Simulation summary

r2SCAN+rVV10 predicts that rhombohedral TlPbBr3 [R3c] has a cell volume per atom of 37.3 A^3/atom. G0W0+BSE gives orthorhombic Li2BaGeSe2S2 [Fmm2] a real part of the complex refractive index at 589 nm with excitonic effects of 2.371. HISS gives VMo2S3Se3 [P3m1] (remark: doubtful) a highest spin moment of any atom of 1.807 μ_B. LDA predicts that MgCdGe2Bi2As2 [C2] has a cell volume per atom of 28.1 A^3/atom.